{"formula": "F adsorbed on clean Au(111), coverage 20.6 nm⁻²", "case": "cell area 0.87 nm²", "xc": "r²SCAN+rVV10", "remark": "a rebuilt layer, which a real surface needn't reach", "mean Bader charge before the modification (lifted surface Au bonded to 4 F of the added atoms) [e]": -0.03, "mean Bader charge after the modification (lifted surface Au bonded to 4 F of the added atoms) [e]": 1.53, "mean length of the intact back bonds to Au before the modification (lifted surface Au bonded to 4 F of the added atoms) [Å]": 2.899, "mean length of the intact back bonds to Au after the modification (lifted surface Au bonded to 4 F of the added atoms) [Å]": 3.515}
{"formula": "fluorinated anatase TiO2(101) (F_term = 5.2 nm⁻², F_br = 5.2 nm⁻²) after exchanging 2.6 O nm⁻² for 2 F each", "case": "cell area 1.16 nm²", "xc": "r²SCAN+rVV10", "remark": "a rebuilt layer, which a real surface needn't reach", "mean Bader charge before the modification (lifted surface Ti bonded to 3 F of the added atoms) [e]": 2.38, "mean Bader charge after the modification (lifted surface Ti bonded to 3 F of the added atoms) [e]": 2.48, "mean length of the intact back bonds to F before the modification (lifted surface Ti bonded to 3 F of the added atoms) [Å]": 1.977, "mean length of the intact back bonds to F after the modification (lifted surface Ti bonded to 3 F of the added atoms) [Å]": 2.170}